* LiBaSb (P63/mmc), (10-11) surface: DFT-r2SCAN (remark: perhaps lowered by a distortion) surface energy 0.58 J/m2
* SnGe3 (P-4m2), (001) surface: r²SCAN+rVV10 surface energy 1.05 J/m2
* ZnMo8O10 (I4_1md), (112) surface plane: r²SCAN+rVV10 surface energy 2.14 J/m2
* Sn4(C2O4)(PO4)2 (P2_1/c), (104) surface plane: DFT-r2SCAN surface energy 0.39 J/m2
* AgAu3S2 (R-3m), (01-15) surface plane: DFT-r2SCAN surface energy 0.40 J/m2
* Ca2RuZn3 (R-3m), (21-31) surface: DFT-r2SCAN surface energy 1.00 J/m2
* Ca3FeRhO6 (R-3c), (21-31) surface plane: DFT-r2SCAN (remark: perhaps lowered by a distortion) surface energy 1.27 J/m2
* ScHf (P-6m2), (0001) surface: DFT-PBEsol surface energy 1.67 J/m2